First-principles data

DFT-LDA gives scandium(III) iodide (ScI3) (space group P63/m, #176) (starting from the P63/m structure) a volume of 37 Å³/atom.
HSE06 hybrid DFT gives Sc2AlCo3 (space group R-3m) (remark: doubtful: it relaxed to a cell whose proportions differ from the given one's by over 8%) a bulk modulus of 142 GPa.
r2SCAN meta-GGA predicts that Cu4MgY (space group F-43m, #216) has a density of states within about 0.2 eV of the Fermi level of 0.410 states/eV per atom.
PBEsol+DMFT predicts that NiAs-type titanium(II) telluride (space group P63/mmc, #194) has a largest lasting moment of a d shell in the paramagnet of 0.378 μB, a largest instantaneous moment of a d shell of 1.766 μB and a mass enhancement of the quasiparticles of 1.458.
PBEsol+DMFT gives CoHfNiZr (space group F-43m, #216) (in the HfZrRuCo lattice) a largest lasting moment of a d shell in the paramagnet of 0.456 μB, a largest instantaneous moment of a d shell of 1.525 μB and a mass enhancement of the quasiparticles of 1.418.
DFT (PBEsol) gives Cu5Pt (space group P2/m, #10) an elastic Debye temperature of 341.4 K.
PBEsol+U gives ordered Zr0.5Ti0.5O2 (space group I41md, #109) (at 12 gigapascals) an electron effective mass of 1.02 m_e.
HSE06 hybrid DFT predicts that AuF6Sb (space group R-3, #148) has a calculated band gap of 1.9 eV.
DFT (PBEsol) gives CaLaTe4Y2 (space group P2/m, #10) (remark: without LO-TO splitting) a highest zone-center phonon of 179 cm-1.
vdW-DF3-opt1 gives CdHg4SSe3Te (space group C2221, #20) (+2% (010) biaxial strain, out-of-plane dimension fixed) a calculated band gap of 0.0 eV.
HSE06 hybrid DFT predicts that Ga5P2AsSb2 (space group I-4m2) (-3% biaxial strain in the (001) plane) has a calculated band gap of 1.1 eV.
DFT-LDA predicts that ordered Sc0.5Ga0.5N (space group P3m1, #156) (at 3 gigapascals) has a hole mass (harmonic mean over directions) of 2.296 m_e.